First-principles data

crystal, space group, theory, volume [Å^3/atom]
NiIn2GeO6, R3, r²SCAN+U, 11.1